Calculated properties

Calculations on BiN2F5 in #71 (biaxially strained by -1.5% in the (100) plane) with rev-vdW-DF2 yield an E_strain of 1.602 meV/atom and an average in-plane stress (tensile positive) of -0.298 GPa.

With r2SCAN, we obtain for Ca2HfTiO6 in I4/m a mean atomic volume of 12.0 Å^3/atom.

Calculations on the Ca-La-Au-Ga compound CaLaAuGa in #216 with SCAN+rVV10 yield a N(E) within ~0.2 eV of E_F of 0.569 states/eV per atom and an average electron speed at the Fermi level of 5.419 10⁵ m/s.

With r2SCAN, we obtain for Zr3Ir2PdZnIn2 in #38 a mean atomic volume of 18.5 Å^3/atom.

Calculations on Hf2N2Se in #71 with vdW-DF3-opt1 (remark: without LO-TO splitting) yield an ω_max(Γ) of 673 cm-1.

With r2SCAN, we obtain for the Gd-Fe-In compound Gd3FeIn in #221 (remark: doubtful) a N(E) within ~0.2 eV of E_F of 0.730 states/eV per atom, a spin polarization P close to the Fermi level of 27.94 % and a largest single-site spin moment (m_max) of 7.111 μB.

With HSE06, we obtain for Ag2TiSSe2 in #36 a calculated electronic band gap of 1.18 eV.

Calculations on SrFe2HfO6 (strontium iron hafnium oxide) in #187 with PBEsol yield a density of 5.812 g/cm³, a ⟨d_NN⟩ of 2.059 angstrom, a cell parameter a of 3.545 angstrom, a lattice parameter c of 12.44 angstrom and an average distance from the Fe site to its 6 nearest neighbors of 2.229 angstrom.